First-principles data

| compound | symmetry | case | theory | remark | calculated band gap Eg [eV] | measured |
|---|---|---|---|---|---|---|
| GeZrO4 | P-4m2 | at 4 GPa | HSE06@PBE | - | 2.61 | - |
| ZrVS2Se2 | Pm | +2% strain along [001], no Poisson relaxation | LDA | - | 0.00 | - |
| Ti-Ta-Ru compound Ti2TaRu3 | Cmmm | +1.5% shear deformation between [001] and [100] | optB88-vdW | - | 0.00 | - |
| barium tin zirconium oxide (BaSnZr2O6) | Amm2 | - | HSE06 | - | 4.35 | - |
| W2SSe3 | C2/m | - | optB88-vdW | - | 0.92 | - |
| nickel titanium chloride (NiTiCl6) | R3 | - | revPBE | - | 1.35 | - |
| Li-Cd-In compound Li6CdIn5 | P3m1 | biaxial ε∥ = -2.4%, (0001) plane | PBEsol | - | 0.00 | - |
| GeS | - | sheet, +3% biaxial strain in its plane | LDA (VWN) | - | 1.79 | - |
| Ta3VS10 | Amm2 | - | PBEsol | - | 0.32 | - |
| ordered Na0.5Li0.5Cl | P4/mmm | biaxial ε∥ = -1.5%, (001) plane | B3LYP | - | 7.25 | - |
| Ti3Se2O4 | C2 | biaxial ε∥ = +3%, (001) plane | PBE0 | - | 3.02 | - |
| ruthenium(III) bromide | - | nanosheet | PBEsol | - | 0.00 | - |
| Al2AsN | Cm | - | PBEsol | - | 1.30 | - |
| NaCl-type magnesium selenide | - | +1.5% [110] uniaxial strain | PBEsol | - | 1.62 | unstrained MgSe (zinc blende, F-43m): band gap = 4.05 eV (300 K) |
| scandium zinc indium oxide (ScZnInO4) | R3m | -1.6% [11-20] uniaxial strain | r2SCAN+rVV10 | - | 2.27 | - |
| ordered Ga2Se1.5Te1.5 | C2/m | - | HSE03 | - | 0.00 | - |
| Al2InN3 | P-3m1 | +2% biaxial strain in the (0001) plane, other dimensions held | HSE06@PBE | - | 3.16 | - |
| CoPt2NiSi2 | R3m | at 20 GPa | r²SCAN | - | 0.00 | - |
| tin tungsten oxide (SnWO5) | Pmm2 | at 8 GPa | LAK | - | 0.53 | - |
| cubic LAO | Pm-3m | - | GW (G0W0 from PBE) | - | 4.59 | LaAlO3 (amorphous): band gap = 5.6 eV |
| zirconium(IV) sulfide | P-3m1 | biaxial ε∥ = -1%, (0001) plane | B3LYP | - | 1.72 | ZrS2 (P-3m1): band gap = 1.68 eV (n-type) |
| Au-Na compound Au2Na | Fd-3m | +0.75% [110] uniaxial strain | PBEsol | - | 0.00 | - |
| TaWSe4 | P-6m2 | +1.5% biaxial strain in the (0001) plane, other dimensions held | PBE+D3(BJ) | - | 0.00 | - |
| GeSi11 | C2 | +0.75% shear strain between [100] and [010] | PBEsol | - | 0.42 | - |
| Ti-V-Cd compound TiVCd | I4mm | - | r²SCAN | - | 0.00 | - |
| Ni-Cu-Sn compound Ni3Cu3Sn2 | Pmm2 | at 6 GPa | SCAN | - | 0.00 | - |
| sodium metaborate | P2_1/c | - | HSE06 | - | 6.11 | - |
| cobalt zinc telluride (CoZnTe2) | P-3m1 | -0.75% [11-20] uniaxial strain | AM05 | - | 0.00 | - |
| CuPt-ordered Ga0.5Al0.5As | R3m | biaxial ε∥ = +2%, (0001) plane | HSE06@PBE | - | 0.92 | - |
| GeBiSb3Te7 | P3m1 | (0001)-plane biaxial strain: +3%, cell clamped out of plane | HSE06@PBE | doubtful: the step to a band edge, which was taken from another method's bands, may not hold here | 0.37 | - |
| calcium hafnium cadmium carbide (Ca3Hf3Cd2C2) | P-4m2 | biaxial ε∥ = +3%, (001) plane | r²SCAN | - | 0.00 | - |
| titanium niobium molybdenum sulfide (Ti2NbMoS8) | C2/m | biaxial ε∥ = +1%, (100) plane | PBE | - | 0.00 | - |